Computed values

With r2SCAN+SOC, we obtain for CrPt9Ga2 (space group P4/mmm) a magneto-crystalline anisotropy energy density K$_{MCA}$ of 0.26 MJ/m³ and an E$_{MAE}$ of 0.29 meV per magnetic atom.
Calculations on electrons as charge carriers in 51R-silicon carbide (space group R3m) with HSE06+SOC yield a thermoelectric power (TEP) at 300 K with doping of 1e+18 per cubic centimetre of -520 μV K⁻¹, a thermoelectric power (TEP) at 300 K with doping of 1e+19 per cubic centimetre of -324 μV K⁻¹, a thermoelectric power (TEP) at 300 K with doping of 1e+20 per cubic centimetre of -146 μV K⁻¹ and a thermoelectric power (TEP) at 300 K with doping of 1e+21 per cubic centimetre of -38 μV K⁻¹.
Calculations on Bi3 K3 S8 Ti1 (space group R-3m) with r2SCAN+rVV10 shifted to the HSE06 gap yield a direct-transition absorption coefficient α(589 nm) of 50 per μm.
With r2SCAN+rVV10, we obtain for Br3 Cl2 Cs6 (space group C2/m) a calculated band-gap energy of 0.67 eV.
Calculations on Ca3Sm2UP6 (space group C2/m) with r²SCAN (remark: 4f levels left out) yield a SOC-corrected formation energy of -1.491 eV/atom.
Calculations on the 193Ir Mössbauer spectrum of Cs2 F4 Ir1 O2 (space group C2/m) with r²SCAN yield a Mössbauer quadrupole splitting of iridium of 8.97 mm/s, a V$_{zz}$(Ir) of 51.2 ×10²¹ V/m² and an Ir-site field-gradient asymmetry parameter of 0.93.
With r²SCAN, we obtain for As2 Pt1 Sc6 (space group P-62m) a spin wave stiffness parameter D$_{sw}$ of 499 meV Å² and an A$_{ex}$ of 5.0 pJ/m.
With r²SCAN, we obtain for Ag2 Au1 Cl6 Mn1 (space group P1) a spin wave stiffness parameter D$_{sw}$ of 81 meV Å² and an A$_{ex}$ of 0.56 pJ/m.